DFT results

Formula	Symmetry	Case	Functional	Remark	Result
H⁻ + Se(SiH3) dissociation channel of isolated SeH(SiH3)⁻	-	-	ωB97M-V//ωB97X-D3(BJ)	not checked against measurements; the ion is at best metastable	dissociation energy at 0 K 2.16 eV
interstitial O near the a-SiO2/a-InGaZnO4 interface in structure model 2	-	host: amorphous InGaZnO4, depth from interface 2: 1.1 Å, coordination at charge +2: 2 In + 1 Zn, at charge -2: 2 In + 1 Zn	HSE	one site in one model; a metastable level; not converged with the cell's size; this method missed its lab check; includes rebonding	vertical level above valence band of amorphous InGaZnO4 (charge -1 to -2) 3.47 eV; relaxation energy after the vertical transition (charge -1 to -2) 1.99 eV; mass-weighted displacement ΔQ between the charge states (-1/-2) 14.5 amu^½ Å
Hf0.5Zr0.5O2 + 12.5 at.% Al (cation basis), orthorhombic Pbca, antipolar, with 3.12% of O sites empty to balance the dopant charge	-	zero stress, one Hf14Zr14Al4O62 special quasirandom structure (SQS)	r2SCAN+rVV10	-	effective coordination number of Al 5.2; mean bond length of Al 1.932 Å; effective coordination number of Hf 6.5; mean bond length of Hf 2.114 Å; effective coordination number of Zr 6.7; mean bond length of Zr 2.141 Å
wurtzite gallium nitride	-	Ta in an interstitial position (Ta_i), lowest-energy state along the hop path	r²SCAN	a rival form or path lies close; not checked against measurements	relaxation volume (charge +2, Fermi level at the valence band top) 23.1 Å³; relaxation volume (charge +2, Fermi level at the conduction band bottom) 34.5 Å³
host-atom diffusion along the Σ9 (114)[1-10] symmetric tilt CSL boundary in Ir (fcc)	-	-	GGA-PBEsol	the same calculation in r2SCAN missed its lab check	migration barrier of the Ir vacancy (along [1-10]) 1.08 eV; migration barrier of the Ir vacancy (along [22-1]) 1.95 eV; migration barrier of the Ir self-interstitial (along [1-10]) 0.48 eV; migration barrier of the Ir self-interstitial (along [22-1]) 3.22 eV
amorphous Si3N4 with NH2 and NH (rearranged, 2.6 NH2/nm² replaced by Cl)	-	in-plane supercell area: 1.16 nm2	r2SCAN+rVV10	one patch of a glass that a learned potential made	highest occupied level of the slab's upper half (relative to vacuum) -5.96 eV; lowest unoccupied level of the slab's upper half (relative to vacuum) -1.54 eV
amorphous multicomponent oxide with In, Ga and Zn cations in a mole ratio of 3:1:2	-	Ga atom (bonded to 4 O at 1.82 to 1.87 Å) (the lower in coupling of 2 such), melt-quench model no. 5, without defects	LAK on r2SCAN geometries	such values missed their lab check; a learned potential made the glass	quadrupole coupling C_Q of ⁷¹Ga -9.4 MHz
fluorine at the coincidence-lattice interface between the (111) face of Rh and the (001) face of TiN	-	areal solute density 1/1.00 nm⁻², commensurate 16:11 surface cells, θ = 4.3°, ε(TiN) = 2.4%, -0.8%	r²SCAN	this method missed its lab check; an idealized interface, with no sites tried inside the TiN; the host has moments that may be an artifact	Rice-Wang change in the work of separation per solute atom (negative if embrittling) (solute on the Rh fracture surface) -1.18 eV; change in the work of separation per area (solute on the Rh fracture surface) -0.19 J/m²
amorphous InGaZnO4 of low density (5.24 g/cm³)	-	Ga atom (bonded to 4 O; 3.15 Å from the defect) at an O vacancy holding one H (charge -1; as H on metal; the missing O was bonded to 2 In and 1 Ga; nearest metals Ga at 1.8 Å, In at 2.2 Å, In at 2.5 Å, Ga at 3.2 Å and In at 3.5 Å)	HSE06 on r2SCAN geometries	such values missed their lab check; a learned potential made the glass; metals trap two of the electrons, and in HSE06 such forms are almost never as stable as charge +1; includes a lasting rearrangement of the glass	quadrupole coupling C_Q of ⁷¹Ga -18.0 MHz
H-Si(111) surface with each top Si atom singly terminated	-	etch step (*Si)GeH2(OH) + H2O(g) → *SiH + GeH2(OH)2(g) (H2O breaking the last Ge-Si back bond), lateral cell size: 1.15 nm²	r2SCAN+rVV10	its k-points omit Γ, so the gap may be too wide; the reference surface relaxed to a lower form	lowest unoccupied level of the slab (after the step, with any gaseous product gone, relative to vacuum) -3.62 eV
clean (111) facet of Pt	-	reaction BuSH → C4H9S* + H* (by C-H scission; BuSH = butanethiol), 1.07 nm² periodic slab model	optB88-vdW//r2SCAN+rVV10	not checked against measurements; its electronic state is in doubt	reaction energy (from the separated reactants to the adsorbed products, with the surface annealed) -1.57 eV
interstitial H in amorphous In-Zn oxide (In:Zn = 1:1)	-	162-atom sample no. 3, Fermi level at the conduction band minimum, against ½H2	HISS	a learned potential made the glass; the activation energy is too high, to judge by measurements	lowest formation energy plus long-range migration barrier (charge +1) 0.02 eV
gas-phase ion-pair formation e⁻ + SiH3Et → SiH3⁻ + C2H5⁺ + e⁻	-	-	PBE0-D3(BJ)//ωB97X-D3(BJ)	not checked against measurements	thermochemical threshold energy at 0 K 10.27 eV
gaseous HfF(NMe2)3	-	name: tris(dimethylamido)fluorohafnium	ωB97M-V//ωB97X-D3(BJ)	-	change in the cation's energy on relaxing from the neutral's geometry -0.77 eV
4-layer stack of H-MoTe2 in AbA BcB AbA BcB stacking	-	site letters run upward through the stack, cations lowercase and anions uppercase	rev-vdW-DF2 with spin-orbit coupling	not checked against measurements	mean electrostatic potential at layer 2's atoms minus layer 1's (from the bottom) -45.1 mV; mean electrostatic potential at layer 3's atoms minus layer 2's (from the bottom) 51.6 mV; mean electrostatic potential at layer 4's atoms minus layer 3's (from the bottom) -62.1 mV
[Hg(SO4)(H2O)5](aq)	-	octahedral, singlet, ligand bound by 1 sulfuryl O; ligand, in any protonation state: sulfate	B3LYP-D4/C-PCM with no outer waters	-	highest harmonic wavenumber 3823 cm-1
amorphous multicomponent oxide with In, Ga and Zn cations in a mole ratio of 10:1:1	-	In atom (bonded to 6 O; 3.07 Å from the defect) at interstitial H (charge -1; as a hydroxyl; nearest metals Ga at 2.4 Å, In at 2.8 Å, In at 3.0 Å, In at 3.1 Å and In at 3.1 Å)	r²SCAN	such values missed their lab check, which had only other elements; a learned potential made the glass; metals trap two of the electrons, and in HSE06 such forms are almost never as stable as charge +1; includes a lasting rearrangement of the glass	quadrupole coupling C_Q of ¹¹⁵In 126 MHz; field-gradient asymmetry η 0.51
zinc-blende SiGe	#216	Co replacing Si (Co_Si), chemically ordered alloy, total spin moment of 1 μ_B in the 0 charge state and 2 μ_B in the -1 charge state	DD-r2SCAN	may be a broken-symmetry spin state; the carrier changes its orbital on the way; from an extrapolated curve; such barriers missed their lab check, and real ones can be far lower	classical capture barrier from the configuration-coordinate curves (electron capture at charge 0) 1.63 eV
CH3C adlayer on the Ni-terminated δ-Ni2Si(100) surface (lattice parameters b < a < c)	-	periodic surface cell of 1.05 square nanometres	rev-vdW-DF2	-	work function (1.0 per nm²) 4.45 eV; mean Bader charge per adsorbate (1.0 per nm²) -0.93 e; work function (1.9 per nm²) 4.01 eV; mean Bader charge per adsorbate (1.9 per nm²) -0.93 e; work function (2.9 per nm²) 3.88 eV; mean Bader charge per adsorbate (2.9 per nm²) -0.96 e
dissociation of SiH3(NC4H8) into SiH2(NC4H8) and H in the gas phase	-	ligand: pyrrolidino	B2GP-PLYP-D3(BJ)//ωB97X-D3(BJ)	not checked against measurements	bond dissociation energy at 0 K 3.68 eV
unsupported (111) nanosheet comprising 5 cationic layers of orthorhombic Pca21-HfO2	-	polarization along c, 2 F⁻ adsorbed on the positive surface and 2 O replaced by F on the negative surface per 45 Å² cell	r2SCAN+rVV10	not checked against measurements	mean bond length of F bound to 2 cations (at the polarization's negative face) 2.15 Å; mean Bader charge of F bound to 2 cations (at the polarization's negative face) -0.78 e; mean bond length of O bound to 3 cations (at the polarization's negative face) 2.15 Å; mean Bader charge of O bound to 3 cations (at the polarization's negative face) -1.32 e; mean bond length of O bound to 4 cations (at the polarization's negative face) 2.17 Å; mean Bader charge of O bound to 4 cations (at the polarization's negative face) -1.33 e
MoO2Br2* → MoOBr2* + O* on Mo(110) precovered with 10.7 Si/nm²	-	periodic surface cell of 1.12 square nanometres	harmonic transition-state theory on r2SCAN+rVV10//rev-vdW-DF2	the same calculation in rev-vdW-DF2 missed its lab check on clean surfaces' barriers; an adsorbed state may be short-lived; the barrier may be far too high, as the path may not begin at the reactant's lowest pose; only an estimate, as no saddle converged; may be too fast, as any rise to the separated fragments isn't counted	log10 of the forward rate constant in s⁻¹ (200 °C) 2.7; log10 of the forward rate constant in s⁻¹ (300 °C) 4.4; log10 of the forward rate constant in s⁻¹ (400 °C) 5.6
gaseous OsOF2	-	name: difluorooxoosmium	binary-encounter-Bethe (BEB) theory on Hartree-Fock orbitals with an ωB97M-V threshold	not checked against measurements; Hartree-Fock's electronic state may differ from DFT's	total electron-impact ionization cross section at 12 eV 0.186 Å²; total electron-impact ionization cross section at 15 eV 0.599 Å²; total electron-impact ionization cross section at 20 eV 1.54 Å²; total electron-impact ionization cross section at 30 eV 3.86 Å²; total electron-impact ionization cross section at 50 eV 6.18 Å²; total electron-impact ionization cross section at 70 eV 7.08 Å²
orthorhombic tantalum(V) nitride	-	O replacing N (O_N), 8f position, CN = 3 (Ta), average neighbour distance 2.01 Å	r²SCAN	-	Bader charge of the O atom (defect charge +1) -1.29 e